First-principles data

crystal  case  functional  remark  electron affinity E_vac − EC (bulk EC, surface with positive bound polarization charge) [eV]  electron affinity χ of the negatively poled surface, referenced to the bulk conduction band minimum [eV]
unsupported 5-cation-layer (111) slab cleaved from ferroelectric o-HfO₂ (Pca21)  unpassivated film, in-plane lattice biaxially strained by +1.5%, c is the polar axis  r2SCAN+rVV10  not checked against measurements; the k-mesh can miss a band edge  1.56  3.38